First-principles data

Calculations on Tc4PH3 (space group R3m, rhombohedral) with r2SCAN yield a net moment of 0.00 μB/atom.

With phonons alone in r2SCAN, at 300 K, we obtain for Sn3PtBa (space group I4mm, tetragonal) a mean free path of electrons at 300 K in r2SCAN of 10.9 nm.

With r2SCAN, we obtain for Al6VTa (space group P4/mmm, tetragonal) an energy of formation of -0.35 eV/atom.

Calculations on BeLiB2N3 (space group Cm, monoclinic) with HSE06 yield a computed band gap of 3.98 eV.

Calculations on Zn2Ra (space group P6/mmm, hexagonal) with r2SCAN yield a density of 6.56 g/cm³, an energy above competing phases of 40 meV/atom, a cohesive energy of 1.59 eV/atom and a states at Fermi level of 0.59 per eV per atom.

Calculations on NbBa2O4 (space group I4/mmm, tetragonal) (wavelength: 633, thickness: 10) with PBEsol, for the best-conducting or the mean polarisation yield an energy of the lowest plasmon for the best-conducting or the mean polarisation of 1.77 eV.

With r2SCAN+rVV10, we obtain for Y3Se4 (space group Pm-3m, cubic) a density of 5.24 g/cm³, an energy above competing phases of 93 meV/atom, a cohesive energy of 5.49 eV/atom and a states at Fermi level of 0.21 per eV per atom.

Calculations on SbSeI (space group F-43m, cubic) with r2SCAN+rVV10 yield a mean electron mass of 0.40 m_e.

Calculations on SnTl3Zr5 (space group P63/mcm, hexagonal) with PBEsol yield a mean linear thermal expansion at 300 K in the full quasi-harmonic approximation by PBEsol of 12.3 10⁻⁶/K and a share of the other modes' expansion at 300 K that stiffening modes cancel, by PBEsol of 0.0 %.

Calculations on PdGeS (space group Pca21) with HSE06 yield a computed least direct gap of 0.98 eV.

Calculations on TlSb2 (space group Imma, orthorhombic) with r2SCAN yield an energy of formation of 0.10 eV/atom.

With DD-RSH-CAM with spin-orbit coupling, we obtain for GeNF (space group Pca21, orthorhombic) a computed excess of the least direct gap over the band gap by DD-RSH-CAM of 0.00 eV.

Calculations on PICl6 (space group P-421m) with r2SCAN+D4 yield an energy of formation of -0.69 eV/atom.

With HSE06, we obtain for GaAg2Te2I (space group I-4m2, tetragonal) a volume of 32.5 Å³/atom.

Calculations on DyRh2Sn (space group Fm-3m) with r2SCAN (remark: 4f levels left out) yield a computed band gap of 0.00 eV.

With r2SCAN+rVV10, we obtain for GaSiTe (space group R-3m) a net moment of 0.00 μB/atom.